crystal & symmetry & method & relative excess of the density of states just below the Fermi level over that just above [%] & smaller of the densities of states just below and just above the Fermi level [per eV per atom] \\
\hline
SnY$_3$ & Pm$\bar{3}$m, cubic & r2SCAN & 9 & 0.61 \\
Ca$_4$MgPdSi$_2$ & I4/mcm, tetragonal & r2SCAN & -62 & 0.10 \\
Li$_3$Sc$_5$Si$_{16}$W$_{12}$ & P1, triclinic & PBEsol & -30 & 0.22 \\
Pa$_2$Si$_4$W$_3$ & P2$_1$/c, monoclinic & r2SCAN & 0.00 & 0.80 \\